Q: What does transition-state theory on ωB97M(2)//PBE0-D3(BJ) give for the gas-phase reaction AlMe2(OMe) → AlHMe2 + HCHO (remark: not checked against measurements; the saddle lies below the separated products)?
A: The log10 of the high-pressure-limit rate constant in s⁻¹ at 200 °C is -8.4, the log10 of the high-pressure-limit rate constant in s⁻¹ at 300 °C is -4.7 and the log10 of the high-pressure-limit rate constant in s⁻¹ at 400 °C is -2.0.

Q: What does transition-state theory on ωB97M(2)//PBE0-D3(BJ) give for the gas-phase reaction SiMe2(OMe)2 → SiHMe2(OMe) + HCHO (remark: not checked against measurements)?
A: The log10 of the high-pressure-limit rate constant in s⁻¹ at 200 °C is -20.9, the log10 of the high-pressure-limit rate constant in s⁻¹ at 300 °C is -15.0 and the log10 of the high-pressure-limit rate constant in s⁻¹ at 400 °C is -10.8.

Task: estimate the transition-state theory on ωB97M(2)//PBE0-D3(BJ) result for the gas-phase reaction Sr(NMe2)2 → SrH(NMe2) + MeN=CH2 (remark: not checked against measurements; the saddle lies below the separated products).
Answer: log10 of the high-pressure-limit rate constant in s⁻¹ at 200 °C 1.2, log10 of the high-pressure-limit rate constant in s⁻¹ at 300 °C 4.4 and log10 of the high-pressure-limit rate constant in s⁻¹ at 400 °C 6.2

Task: estimate the transition-state theory on ωB97M(2)//PBE0-D3(BJ) result for the gas-phase reaction AlH2(OMe) → AlH + MeOH (remark: not checked against measurements).
Answer: log10 of the high-pressure-limit rate constant in s⁻¹ at 200 °C -19.7, log10 of the high-pressure-limit rate constant in s⁻¹ at 300 °C -13.9 and log10 of the high-pressure-limit rate constant in s⁻¹ at 400 °C -9.8